Relaxed structures from a DFT study of W on Hf's site next to Y on Hf's site in HfZrO4 (Pc); polar orthorhombic phase, Hf and Zr in alternate (001) planes

They can include metastable forms, forms that only their symmetry keeps from distorting, and reference structures, such as a clean host or a free molecule. Many lattices were held, and may come from another functional. Learned potentials proposed many of the starting structures, and made any amorphous part.

A supercell with the defect (22 Hf, 96 O, 1 W, 1 Y and 24 Zr atoms, charge -1, net moment 2 μB), relaxed in HSE06:
144
Lattice="-5.2731 -10.1022 5.0861 -5.25 5.0511 -10.1482 5.2808 -5.0511 -10.1641" pbc="T T T"
Zr -0.134 -1.178 -17.759
O -1.392 -4.876 -16.485
O -1.363 0.201 -16.485
O -0.714 -2.197 -15.958
Hf -2.432 -6.232 -15.225
Hf 0.197 -3.864 -15.227
Hf -2.443 -1.163 -15.231
O -3.808 -5.238 -13.962
O -1.174 -4.878 -13.97
O -1.172 0.176 -13.968
O -3.788 -0.228 -13.908
O -4.537 -7.926 -13.429
O -1.907 -7.232 -13.427
O -4.558 -2.885 -13.414
O 0.722 -2.863 -13.436
O -1.902 -2.192 -13.426
Zr -2.767 -8.92 -12.684
Zr -5.399 -6.245 -12.679
Zr -0.131 -6.241 -12.697
Zr -2.77 -3.863 -12.69
Zr 2.487 -3.866 -12.697
Zr -0.139 -1.177 -12.685
Zr -2.775 1.185 -12.663
O -4.023 -10.282 -11.403
O -1.394 -9.91 -11.407
O -4.028 -5.229 -11.408
O 1.232 -5.228 -11.427
O -1.395 -4.87 -11.416
O 3.859 -4.867 -11.417
O -4.041 -0.188 -11.386
O -1.395 0.177 -11.409
O -3.335 -7.902 -10.883
O -5.937 -7.229 -10.855
O -0.7 -7.245 -10.888
O -3.35 -2.852 -10.88
O 1.917 -2.847 -10.892
O -5.992 -2.211 -10.894
O -0.712 -2.196 -10.882
O -3.315 2.169 -10.793
Hf -2.435 -6.228 -10.154
Hf 0.191 -3.874 -10.153
Hf -2.437 -11.27 -10.139
Hf -5.066 -8.923 -10.138
Hf 0.195 -8.918 -10.147
Hf 2.818 -6.228 -10.149
Hf -5.072 -3.878 -10.149
Hf -2.444 -1.176 -10.148
Hf -5.077 1.181 -10.137
O -3.807 -10.268 -8.875
O -1.175 -9.926 -8.885
O -3.816 -5.233 -8.888
O 1.437 -5.219 -8.919
O -6.445 -4.867 -8.878
O -1.185 -4.868 -8.884
O 4.082 -4.879 -8.898
O -3.828 -0.186 -8.875
O -6.45 0.176 -8.869
O -1.199 0.185 -8.898
O -1.909 -7.254 -8.395
O 0.712 -2.863 -8.365
O -1.932 -2.19 -8.375
O -1.921 -12.281 -8.345
O -4.546 -7.919 -8.338
O 0.715 -7.924 -8.346
O -7.174 -7.235 -8.344
O 3.335 -7.227 -8.347
O -4.561 -2.876 -8.349
O -7.185 -2.183 -8.344
O -4.571 2.179 -8.325
Zr -0.147 -11.292 -7.613
Zr -2.771 -8.893 -7.582
Zr 2.483 -8.912 -7.6
Zr -5.408 -6.24 -7.6
Zr -0.156 -6.239 -7.596
Zr -8.042 -3.874 -7.604
Zr -2.783 -3.877 -7.599
Zr 2.48 -3.873 -7.612
Zr -5.41 -1.19 -7.596
Zr -0.161 -1.174 -7.619
Zr -2.791 1.195 -7.616
O 1.299 -5.314 -6.384
O -4.042 -10.266 -6.323
O 1.221 -10.291 -6.337
O -1.409 -9.934 -6.329
O -9.298 -5.236 -6.316
O -4.039 -5.248 -6.323
O -1.48 -4.965 -6.348
O -6.668 -4.869 -6.326
O -4.04 -0.173 -6.326
O -1.415 0.263 -6.341
O 1.979 -2.804 -5.871
O -0.775 -2.08 -5.883
O -0.715 -12.309 -5.805
O -3.36 -7.881 -5.778
O 1.914 -7.93 -5.773
O -0.747 -7.274 -5.815
O -5.99 -7.245 -5.785
O -8.612 -2.86 -5.788
O -3.357 -2.853 -5.802
O -5.982 -2.205 -5.789
O -3.357 2.211 -5.789
Hf 0.185 -13.979 -5.071
Hf -2.443 -11.287 -5.065
Hf -5.075 -8.912 -5.059
Hf 0.175 -8.929 -5.067
Hf -7.711 -6.226 -5.053
Hf -5.072 -3.891 -5.073
Y 0.143 -3.852 -5.057
Hf -2.444 -1.154 -5.093
W -2.43 -6.232 -5.028
O -3.814 -10.276 -3.813
O -1.187 -9.941 -3.808
O -3.857 -5.282 -3.818
O -9.094 -5.233 -3.795
O -6.465 -4.866 -3.802
O -1.3 -4.943 -3.754
O -3.833 -0.178 -3.805
O -1.204 0.184 -3.817
O -1.93 -7.277 -3.366
O -1.906 -12.296 -3.29
O -4.552 -2.888 -3.273
O -1.902 -2.21 -3.314
O -4.581 -7.943 -3.238
O -7.199 -7.212 -3.242
O 0.744 -2.852 -3.111
Zr -2.793 -8.928 -2.529
Zr -5.423 -6.239 -2.52
Zr -0.149 -6.237 -2.53
Zr -2.792 -3.889 -2.546
Zr -0.164 -1.179 -2.519
O -4.051 -10.26 -1.261
O -1.414 -9.921 -1.258
O -4.045 -5.223 -1.254
O -1.411 -4.863 -1.236
O -3.358 -7.891 -0.724
O -5.979 -7.22 -0.685
O -3.354 -2.85 -0.721
O -0.723 -2.183 -0.696
Hf -2.447 -11.28 0.005
Hf -5.093 -8.919 0.004
Hf -2.455 -6.221 0.015
O -3.837 -10.283 1.265
O -3.829 -5.227 1.272
O -4.564 -7.925 1.812
